Formula & Symmetry & Case & Theory & Surface formation energy [J m-2] \\
\hline
tetragonal CuLiS & #131 & (101) surface, 12.7 Å film & PBEsol & 0.31 \\
Hf2N2Se & P-3m1 & (10-11) surface, 5.6 Å film & r2SCAN & 2.14 \\